orthorhombic Cu$_{5}$RuAl$_{6}$ (space group Cmmm) by PET-OMat-S (machine-learned potential) → lowest optical phonon frequency at Γ (imaginary shown as negative) 41.84 cm^-1
triclinic ZnAs$_{2}$F$_{12}$ (space group P$\bar{1}$) by rev-vdW-DF2 → lowest optical phonon frequency at Γ (imaginary shown as negative) 70.98 cm^-1
Ca3Cd2Ge4 (space group C2/m) by SevenNet-0 (machine-learned potential) → lowest optical phonon frequency at Γ (imaginary shown as negative) 31.28 cm^-1
TaV2Cr4Mo (space group Pmmm) by GGA-PBEsol → lowest optical phonon frequency at Γ (imaginary shown as negative) 131.8 cm^-1
AgAlTe2 (space group Pna21) by MACE-MPA-0 (machine-learned potential) → lowest optical phonon frequency at Γ (imaginary shown as negative) 29.13 cm^-1
orthorhombic Hf$_{4}$Zr$_{2}$InBi$_{2}$ (space group Amm2) by MACE-MPA-0 (machine-learned potential) → lowest optical phonon frequency at Γ (imaginary shown as negative) 46.52 cm^-1
rhombohedral In$_{2}$B$_{2}$Al$_{3}$P$_{7}$ (space group R3m) by GFN1-xTB (tight binding) → lowest optical phonon frequency at Γ (imaginary shown as negative) 29.12 cm^-1
monoclinic ordered Sr$_{0.5}$Ca$_{0.5}$Sn$_{2}$ (space group P2/m) by WC → lowest optical phonon frequency at Γ (imaginary shown as negative) 19.86 cm^-1
Hf2W (space group C2/m) by GGA-PBEsol → lowest optical phonon frequency at Γ (imaginary shown as negative) 80.11 cm^-1
tetragonal Rh$_{3}$Ni$_{3}$Ag$_{2}$Al$_{8}$ (space group P4/mmm) by GGA-PBEsol → lowest optical phonon frequency at Γ (imaginary shown as negative) 86.46 cm^-1
triclinic C$_{6}$H$_{23}$N$_{3}$NiO$_{7}$Se (space group P$\bar{1}$) by rVV10 → lowest optical phonon frequency at Γ (imaginary shown as negative) 31.92 cm^-1
orthorhombic Cu$_{2}$TiSeTe$_{2}$ (space group Cmc2$_{1}$) by SevenNet-0 (machine-learned potential) → lowest optical phonon frequency at Γ (imaginary shown as negative) 43.77 cm^-1
V10Fe (space group C2/m) by GGA-PBEsol → lowest optical phonon frequency at Γ (imaginary shown as negative) 169.8 cm^-1
Mg3CoO6 (space group R-3) by PET-OMat-S (machine-learned potential) → lowest optical phonon frequency at Γ (imaginary shown as negative) 134.7 cm^-1
hexagonal MnCo$_{7}$ (space group P$\bar{6}$m2) by GGA-PBEsol (remark: doubtful) → lowest optical phonon frequency at Γ (imaginary shown as negative) 148.3 cm^-1
LaBiCu2O4 (space group P-3m1) by WC → lowest optical phonon frequency at Γ (imaginary shown as negative) 23.35 cm^-1
hexagonal YZnSb (space group P6$_{3}$/mmc) by PET-OMAD-S (machine-learned potential) → lowest optical phonon frequency at Γ (imaginary shown as negative) 47.09 cm^-1
GaAl2B2As5 (space group R3m) by PET-MAD-S 1.6 (machine-learned potential) → lowest optical phonon frequency at Γ (imaginary shown as negative) 57.45 cm^-1
orthorhombic PbSn$_{2}$ZnSe$_{4}$ (space group Pmm2) by SevenNet-0 (machine-learned potential) → lowest optical phonon frequency at Γ (imaginary shown as negative) -105.6 cm^-1
tetragonal LaLuAl$_{2}$O$_{6}$ (space group P4/mmm) by SevenNet-l3i5 (machine-learned potential) → lowest optical phonon frequency at Γ (imaginary shown as negative) -198.8 cm^-1
tetragonal PtAgIr$_{6}$ (space group P4/mmm) by SevenNet-0 (machine-learned potential) → lowest optical phonon frequency at Γ (imaginary shown as negative) 14.92 cm^-1
rhombohedral TaTiSi$_{2}$ (space group R$\bar{3}$m) by PET-MAD-S 1.6 (machine-learned potential) → lowest optical phonon frequency at Γ (imaginary shown as negative) 170.7 cm^-1
tetragonal Ti$_{4}$MoCu$_{3}$ (space group P4/mmm) by EAM (force field) → lowest optical phonon frequency at Γ (imaginary shown as negative) 88.96 cm^-1
tetragonal Sn$_{4}$PbTe$_{5}$ (space group I4/m) by PET-OMAD-S (machine-learned potential) → lowest optical phonon frequency at Γ (imaginary shown as negative) 26.60 cm^-1